Simulation summary

Compound & Symmetry & Case & Functional & Remark & Result \\
\hline
unsupported (010) nanosheet comprising 6 cationic layers of m-HfO$_{2}$ (P21/c) & - & HF coverage of 2 per 26 Å² on each side & r2SCAN+rVV10 & not checked against measurements & change from the bulk in the spacing between cation layers 1 and 2 (counted from the surface, mean of both faces) 0.0 %; change from the bulk in the spacing between cation layers 2 and 3 (counted from the surface, mean of both faces) 0.1 %; change from the bulk in the spacing between cation layers 3 and 4 (counted from the surface, mean of both faces) -0.1 % \\
Sn_Ga accompanied by added H near the interface of an a-SiO$_{2}$ layer on a-InGaZnO$_{4}$ (model #2) & - & d$_{int}$ = 3.9 Å (in a-InGaZnO$_{4}$, from interface #1) & HSE & one site in one model; shallow levels aren't counted & stable charge across the gap of amorphous InGaZnO4 2 e \\
aqueous conversion of [Ta(O2)3(H2O)2]⁻ (dodecahedral, singlet, ligand bound by 6 O) to [Ta(HO2)(O2)2(OH)(H2O)]⁻ (dodecahedral, singlet, ligand bound by 5 O and 1 OH, protonated at coordinated O) & - & balanced by liquid water; ligand, in any protonation state: peroxide & ωB97M-V/SMD//B3LYP-D4 with 12 explicit outer waters and a learned potential's vibrations & not checked against measurements; unsure by about 10 kJ/mol & standard Gibbs energy change at 25 °C 17.0 kJ/mol \\
the gas-phase dissociation PtO2 → PtO + O & - & - & r2SCAN-D4//ωB97X-D3(BJ) & not checked against measurements & bond dissociation energy at 0 K 5.04 eV \\
SiO$_{2}$(0001) (α-quartz, 9.7 geminal silanols/nm²) & - & B atom (bonded to 3 F, and to O of the surface) of intact adsorbed BF3, coverage 0.70 × 10¹⁴ cm⁻² & r2SCAN ΔSCF on r2SCAN+rVV10 geometries & its lab check passed, but had no case like this & core-level B 1s binding energy (from the vacuum level of the adsorbate-free surface, calibrated to one measured line) 200.29 eV \\
Ta$_{2}$C & P-3m1, trigonal & vacancy-mediated migration of Ni, on the Ta sublattice, in a pair with one Ta vacancy & r²SCAN & - & Bader charge of Ni (at the transition state) -0.03 e; magnetic moment of Ni (at the transition state) 0.0 μB; relaxation volume (at the transition state) -4.7 Å³; shortest Ni-C distance (at the transition state) 2.03 Å; shortest Ni-Ta distance (at the transition state) 2.53 Å \\
amorphous indium gallium zinc oxide with an atomic ratio of In:Ga:Zn = 1:3:6 & - & O atom (neighbours Zn at 1.86 Å (which has 3 O), Zn at 2.00 Å (4 O), Zn at 2.03 Å (4 O), In at 2.17 Å (5 O); 2.91 Å from the defect) at an O vacancy holding one H (charge +1; as H on metal; the missing O was bonded to 1 In and 2 Zn; nearest metals Zn at 1.9 Å, In at 2.1 Å, Zn at 2.4 Å, Zn at 3.0 Å and Zn at 3.0 Å) & r²SCAN & such values missed their lab check; a learned potential made the glass & quadrupole coupling C_Q of ¹⁷O -1.89 MHz; field-gradient asymmetry η 0.69 \\
bare C54-TiSi2(001) & - & surface Ti atom (bonded to H and 8 Si, and to C of the adsorbate; level with the adsorbate-free surface's top heavy atom) beside reacted Pt(MeCp)Me3 (split into C3H9Pt (on Si and Ti) and C6H7 (on Ti)), coverage 0.64 per nm² & r2SCAN on r2SCAN+rVV10 geometries & the thin slab distorts; the surface is metastable, as it has a lower form; other products may be lower & Bader charge of Ti (ground state) 1.32 e; Bader charge of Ti (with the core hole, counting its charge) 0.91 e \\
non-crystalline In-Zn oxide of metal composition In:Zn = 2:1 & - & O atom (neighbours Zn at 1.98 Å (which has 3 O), Zn at 2.09 Å (5 O), In at 2.20 Å (6 O), In at 2.23 Å (5 O); 2.45 Å from the defect) at an O vacancy (charge 0; the missing O was bonded to 3 In and 1 Zn; nearest metals In at 1.7 Å, Zn at 1.8 Å, In at 2.2 Å, In at 3.0 Å and In at 3.3 Å) & HSE06 ΔSCF on r2SCAN geometries & not checked against measurements; a learned potential made the glass; it may ionize in a larger cell & core-level O 1s binding-energy shift (relative to its element's mean in the defect-free film) -0.23 eV \\
clean (100) surface of silicon with p(2×2) ordering of buckled dimers & - & I atom (in I3Ti; bonded to Ti, and to Si of the surface; one of 2 alike) of reacted TiI4 (split into I3Ti (on Si) and I (on Si)), coverage 0.85 × 10¹⁴ cm⁻² & PBEsol ΔSCF on r2SCAN+rVV10 geometries & its lab check passed, but had no case like this; other products may be lower & core-level I 3d5/2 binding energy (from the vacuum level of the adsorbate-free surface, calibrated to one measured line) 624.98 eV \\
amorphous indium gallium zinc oxide with an atomic ratio of In:Ga:Zn = 5:1:6 & - & H atom (neighbours Zn at 1.86 Å (which has 4 O), In at 1.98 Å (4 O), In at 2.23 Å (6 O); nearest O at 2.44 and 2.57 Å) at interstitial H (charge -1; as H on metal; nearest metals Zn at 1.9 Å, In at 2.0 Å, In at 2.2 Å, Zn at 3.2 Å and Ga at 3.3 Å) & LAK on r2SCAN geometries & such values missed their lab check, which had only other elements; a learned potential made the glass; usually not the lowest form at this charge & quadrupole coupling C_Q of ²H 0.040 MHz; field-gradient asymmetry η 0.71 \\
isolated Ba⁰–Hg⁰ atom pair & - & lowest-energy state found, zero impact parameter, as a function of c.m. collision energy & scalar-relativistic ωB97M-V & not checked against measurements & distance of closest approach (at 1 eV) 2.818 Å; distance of closest approach (at 3 eV) 2.384 Å; distance of closest approach (at 10 eV) 1.960 Å; distance of closest approach (at 30 eV) 1.628 Å; distance of closest approach (at 100 eV) 1.306 Å; distance of closest approach (at 300 eV) 1.046 Å \\
Al in place of one Co atom in the top plane of the Co/Si-terminated CoSi2(110) surface & - & - & rev-vdW-DF2 & this method missed its lab check on pure metals & substitution energy (Al taken from solid Al, Co returned to ferromagnetic solid Co) 0.60 eV; segregation energy (from the like site 3.8 Å deep, negative if this site is favored) -1.77 eV \\
single Cu atom on freestanding monolayer 1H-WS$_{2}$ with an O_S substitutional defect in the upper face & - & - & HSE06+rVV10 on r2SCAN+rVV10 geometries & the same calculation in r2SCAN+rVV10 missed its lab check & binding energy (at its deepest site, against the free atom, positive if bound) 0.95 eV; energy relative to the free atom (at the transition state for passing through) 3.82 eV; energy relative to an adatom on the pristine sheet (at its deepest site) 0.01 eV; energy relative to an adatom on the pristine sheet (at the transition state for passing through) 4.78 eV \\
amorphous In-Ga-Zn oxide (In:Ga:Zn = 4:2:3) & - & Zn atom (neighbours O at 1.84, 1.91, 2.02 and 2.18 Å; nearest metal In at 2.98 Å; 3.22 Å from the defect) at interstitial H (charge +1; as a hydroxyl; nearest metals In at 2.7 Å, Ga at 2.7 Å, In at 2.8 Å, In at 2.8 Å and Ga at 3.2 Å) & LAK on r2SCAN geometries & such values missed their lab check; a learned potential made the glass & quadrupole coupling C_Q of ⁶⁷Zn -33.6 MHz; field-gradient asymmetry η 0.60 \\
the gas-phase dissociative ionization e⁻ + WF5(NCO) → WF4(NCO)⁺ + F + 2 e⁻ & - & - & B2GP-PLYP-D3(BJ)//ωB97X-D3(BJ) & not checked against measurements & thermochemical threshold energy at 0 K 13.16 eV \\
SiC & P63mc & cleavage through a sheet of interstitial H in the (0001) plane, 4H polytype, 12.2 H per nm² or 1 per primitive cell of the plane, neutral cell, cut between atomic planes 1.89 Å apart, with Si outermost on one side and C on the other & r²SCAN & may depend on the slab's thickness; the guests by themselves already part the crystal & largest atomic magnetic moment (rigidly separated, far apart) 0.28 μB \\
wurtzite ZnO & P63mc & Y on Zn's site, charge +1, atom: O with 3 Zn at 2.00 Å and 1 Y at 2.15 Å, 2.2 Å from the defect & PBEsol ΔSCF on r2SCAN geometries & such values missed their lab check & core-level O 1s binding-energy shift (relative to the perfect crystal) 0.50 eV \\
gadolinium-doped Hf$_{0.5}$Zr$_{0.5}$O$_{2}$, antipolar orthorhombic phase (Pbca), 6.25% of cation sites doped, 1.56% of oxygen sites vacant as compensation & - & Hf$_{15}$Zr$_{15}$Gd$_{2}$O$_{63}$ SQS supercell, one configuration, matched to the polar phase's (001) plane at +1% biaxial strain, own lowest-energy orientation & DFT-LDA & not checked against measurements; 4f levels left out & theoretical band gap (counting any defect levels) 3.5 eV \\
bare Ru(0001) surface & - & tricarbonyl(trimethylenemethane)ruthenium adsorbed on a full inhibitor layer of aniline (bound by aniline → C6H6N* + ½ H2; 1.9 per nm²), 1.57 nm² surface unit cell & transition-state theory on r2SCAN+rVV10 & not checked against measurements; with estimated vibrations & Arrhenius activation energy of molecular desorption (250 °C) 3.85 eV; log10 of the prefactor of molecular desorption in s⁻¹ (250 °C) 18.2; log10 of the rate constant of molecular desorption in s⁻¹ (150 °C) -27.7; log10 of the rate constant of molecular desorption in s⁻¹ (250 °C) -18.9; log10 of the rate constant of molecular desorption in s⁻¹ (350 °C) -12.9 \\
the aqueous oxidation of the Si-H bond of SiH2F-H by HO2⁻ & - & 3 further explicit waters, etchant at 1 mol/L, multistep oxidation & LC-ωPBE-D3(BJ)/SMD//B3LYP-D4 & this method missed its lab check; the change with temperature is unreliable & log10 of the Eyring rate per bond in s⁻¹ (80 °C, 1 mol/L of etchant) -0.9 \\
bare Cu(111) surface & - & reaction MoCl5 → MoCl4* + Cl* at a full inhibitor layer of butanethiol (bound by BuSH → C4H9S* + ½ H2; 6.1 per nm²), less one molecule per cell,, 1.48 nm² surface unit cell & rev-vdW-DF2//r2SCAN+rVV10 & not checked against measurements; includes a rearrangement of the surface; the inhibitors move aside, over an unknown barrier; the top may be a constrained point on the way into the layer & transition-state energy (relative to the separated reactants) -0.64 eV; shift of the transition-state energy by the inhibitor (inhibited less uninhibited surface, each at its best site) 1.75 eV \\
bare TiN(100) surface & - & reaction C4H12NSi* + H2 → C4H13NSi + H* at a full inhibitor layer of bis(dimethylamino)dimethylsilane (bound by SiMe2(NMe2)2 → SiC4H12N* + C2H6N*; 1.1 per nm²), 1.78 nm² surface unit cell & rev-vdW-DF2//r2SCAN+rVV10 & r2SCAN+rVV10 missed its lab check on layers' densities and losses; its electronic state is in doubt; other bonds change too & activation barrier (from the adsorbed state) 2.24 eV; transition-state energy (relative to the separated reactants) 2.22 eV; reaction energy (from the separated reactants to the adsorbed products) 0.83 eV; desorption energy of the gaseous product 1.03 eV \\
gas-phase reaction HfF(OH)3 → HfF(OH)2 + OH & - & - & a collision-limit estimate on r2SCAN-D4//PBE0-D3(BJ) & not checked against measurements & log10 of an upper bound on the high-pressure rate constant in s⁻¹ (200 °C) -40.9; log10 of an upper bound on the high-pressure rate constant in s⁻¹ (300 °C) -30.8; log10 of an upper bound on the high-pressure rate constant in s⁻¹ (400 °C) -23.8 \\